Calculated properties

Calculations on stibioclaudetite (SbAsO3) with HSE06 hybrid DFT yield a calculated energy gap of 4.50 eV.